methylated a-SiO2 slab modeling SiOCH, bearing 2.8 Si-CH3 groups and 1.4 OH groups per nm², reaction O-H* + Si(nBu)(OH)3 → O-Si(nBu)(OH)2* + H2O (Si(nBu)(OH)3 = butyltrihydroxysilane), 1.45 nm² periodic slab, gas held at 10 Pa by transition-state theory on ωB97M-V//r2SCAN+rVV10 (remark: r2SCAN+rVV10 missed its lab check on sticking probabilities; one patch of a glass that a learned potential made; the slab may have a lower form) -> decadic logarithm of the rate coefficient in s⁻¹ for reaction out of the adsorbed state at 250 °C -1.9
amorphous HfO2 with 6.7 OH per nm², reaction O-H* + HfCp(OMe)3 → O-Hf(C5H5)(OMe)2* + MeOH (HfCp(OMe)3 = (cyclopentadienyl)trimethoxohafnium) at a full inhibitor layer of bis(dimethylamino)dimethylsilane (bound by SiMe2(NMe2)2 + H* → SiC4H12N* + C2H7N; 1.7 per nm²), 1.19 nm² cell, gas at 10 Pa by transition-state theory on rev-vdW-DF2//r2SCAN+rVV10 (remark: not checked against measurements; from a constrained structure, not a true saddle; includes a rearrangement of the surface; one patch of a glass that a learned potential made; the top may be a constrained point on the way into the layer; with estimated vibrations) -> decadic logarithm of the rate coefficient in s⁻¹ for reaction out of the adsorbed state at 250 °C -0.7